DFT results

Crystal; Symmetry; Functional; Mean atomic volume [Å³ per atom]
Sr3Ni2PuO9; P-3m1; r2SCAN+U; 12.7
ScNaTe₂; R3̄m; r2SCAN+rVV10; 28.4
Sn₃Ga₄Au₄; Immm; r2SCAN; 20.3
Fr2LiTmAt6; Fm-3m; r2SCAN+rVV10; 45.0
Zr3TiMn8; P1; r2SCAN; 16.1
Ti₈Gd₇O₂₆; P1; r2SCAN+U; 13.0
Y₃PS₂; Immm; r2SCAN; 21.7
Au₄SrBa₄; C2/m; r2SCAN; 40.0
Ni₄Ba₃As₄; Pmmm; r2SCAN; 21.5
Ir₃K₂O₉; I23; r2SCAN; 14.8
Mn₂Ti₃Zr; P4/mmm; r2SCAN; 15.6
Sn₂Pt₂BaLi; P3̄m1; r2SCAN; 23.8